HfO8SnTi2 [Imm2, orthorhombic] by PBE => lattice parameter a 6.702 Å, lattice parameter b 6.748 Å, unit-cell edge length c 6.206 Å, ρ_calc 6.164 g/cm³, mean nearest-neighbour distance 1.983 Å
HfO8TiZr2 [C222, orthorhombic], -3% uniaxial strain along [100] by r²SCAN (remark: doubtful) => hole effective mass (harmonic mean over directions) 3.257 m_0